First-principles data

At the PBEsol ΔSCF on r2SCAN+rVV10 geometries level, a surface Pt atom (bonded to H and 9 Pt, and to 2 B of the adsorbate; 0.2 Å above the adsorbate-free surface's top heavy atom) beside reacted B2H6 (split into B2H3 (on Pt) and 3 × H (on Pt)) on bare Pt(111) (coverage 0.94 per nm²) (remark: its lab check passed, but had no case like this; other products may be lower) shows a core-level Pt 4f7/2 binding energy (from the Fermi level, calibrated to one measured line) of 71.94 eV and a core-level Pt 4f7/2 binding-energy shift (relative to the substrate's own line) of 0.88 eV.